Computed values

Pd6Ca2Sb3 (#157), indium on the antimony site (InSb), 1-in-9 replacement
functional: OFR2
energy of substitution: 0.7 eV

Sn4MoS10 (#12), sheet, 1L
functional: rVV10
cleavage energy Ecl: 0.4 J m-2